DFT results

HSE predicts that substitutional Nb on the Hf site (site 1 of 2) in Hf2InTe4 in P2/m, no. 10 (1 in 8) has a density of states within about 0.4 eV of the Fermi level of 0.261 states/eV per atom.
SOGGA predicts that BaSiGe in Amm2 has a volume of 25 Å³ per atom.
LDA predicts that a neutral vacancy on the Mg sublattice (site 1 of 2) in Mg2Pb2SnS5 in R3m, no. 160 (30-atom cell) has a calculated widest gap near the Fermi level of 0.775 eV and a calculated gap between filled and empty levels of 0.157 eV.
HSE gives BaCu2HfSe4 (010) in I222, no. 23 (11.5 Å film) a calculated smallest direct gap of 2.482 eV.